DFT results

FeNi2Te4 in C2/m was studied in PBEsol, where its DOS within ~0.2 eV of EF equals 0.815 states/eV per atom.
Within PBEsol, ZrTe4 in P4/mcc (remark: without LO-TO splitting) is found to have a highest optical phonon frequency at Γ of 223 cm^-1.
Sc3InS in Pm-3m was studied in PBEsol, where its Drude ħω_p (rms average over x, y and z) equals 2.878 eV, its directionally averaged resistivity–mean free path product equals 22.44 10⁻¹⁶ Ω m², its ν (Hill average) equals 0.244, its speed of sound (longitudinal, polycrystalline) equals 5.897 km s⁻¹, its speed of sound (shear waves, polycrystal) equals 3.431 km s⁻¹ and its elastic Debye temperature θD equals 407.3 K.
CdSiP2 chalcopyrite (under biaxial strain of -1% in the (100) plane) was studied in SevenNet-l3i5 (machine-learned potential), where its volume equals 21.5 A^3/atom.
PdNi2Ge4 in R-3m (under biaxial strain of +1.5% in the (0001) plane) was studied in r2SCAN, where its out-of-plane strain normal to (0001) equals -0.873 %.
Within PBEsol, LaAlO3 in Imma (using the YAlO3 cell parameters) is found to have a total (electronic + ionic) dielectric constant of 21.7. As measured, unstrained LaAlO3 (phase not stated) has a static permittivity of 23.4 (microwave substrate).
γ-Mg2GeO4 was studied in LDA, where its average high-frequency dielectric constant equals 3.348, its static refractive index n(0) averaged over directions equals 1.830 and its birefringence n∥ − n⊥ relative to the optic axis equals 0.000. Experimentally, Mg2GeO4 (Fd-3m) has a refractive index of 1.768 (spinel, at 589 nm).
Within PET-MAD-S 1.6+D3(BJ) (machine-learned potential), In3Ga3P4As2 in P3m1 is found to have a formation enthalpy of -0.38 eV atom⁻¹.
Within WC, MnAl2Si in P6_3/mmc is found to have a DOS within ~0.2 eV of EF of 0.443 states/eV per atom.
Within r²SCAN+rVV10+SOC, Ga2AlB2N5 in R3m is found to have an electron effective mass m* of 0.42 m_e.
Within mBEEF, ordered Al0.75Ga1.25SiO5 in P1 (remark: doubtful: it includes the strain energy of another functional's geometry) is found to have a mixing enthalpy with respect to Pnnm Al2SiO5 and Pnnm Ga2SiO5 of 4.745 meV/atom.
Within WC, CaPtZn2 in P4/mmm is found to have a DOS within ~0.2 eV of EF of 0.399 states/eV per atom.
Within LDA, Ca4Ni in Pm-3m is found to have a DOS within ~0.2 eV of EF of 0.686 states/eV per atom.
Within r2SCAN, Ni2AuAg in Fm-3m is found to have a magnetic moment of 0.18 μ_B/atom.
AlB2-type ScB2 (under biaxial strain of +0.8% in the (0001) plane) was studied in TM, where its DOS within ~0.2 eV of EF equals 0.299 states/eV per atom, its mean magnitude of the group velocity on the Fermi surface equals 6.156 10⁵ m/s, its strain energy per atom equals 2.007 meV/atom and its half-trace of the in-plane stress tensor (compression negative) equals 4.378 GPa.
Y3PdMg2 in P4/mmm was studied in HSE06, where its DOS within ~0.2 eV of EF equals 0.586 states/eV per atom.
Within PBEsol, Ta2Cu in Fmmm is found to have a compression modulus of 194 GPa.
Within LDA, Al2Zr2Zn in I4/mmm is found to have a formation enthalpy of -0.31 eV atom⁻¹.
Within PET-OMAD-S (machine-learned potential), CaSb2 in Cmcm is found to have a lowest zone-centre optic mode frequency (negative when imaginary) of -27.46 cm^-1.
Mg4NbO5 in I4/m was studied in PBEsol, where its lowest zone-centre optic mode frequency (negative when imaginary) equals 188.6 cm^-1.
Within PET-OMat-S (machine-learned potential), CaMg2CdO4 in Cmmm (under biaxial strain of -1.5% in the (001) plane) is found to have a strain energy per atom of 4.419 meV/atom and a half-trace of the in-plane stress tensor (compression negative) of -3.939 GPa.
NaMnSb in P4/nmm (-1% strain applied along the [100] axis) was studied in r²SCAN+rVV10, where its maximum local spin moment equals 4.451 Bohr magnetons. Measurements on unstrained NaMnSb (PbFCl type, P4/nmm) find an ordered moment of 4.08 μB (for Mn, extrapolated to 0 K).
Cs2CoS2F in P-3m1 (+2.25% strain applied along the [0001] axis) was studied in WC, where its theoretical Eg (direct) equals 0.914 eV.
Within PBEsol, Pb3SnS2Se2 in Cmmm (at 6 gigapascals) (remark: without LO-TO splitting) is found to have a highest optical phonon frequency at Γ of 242 cm^-1.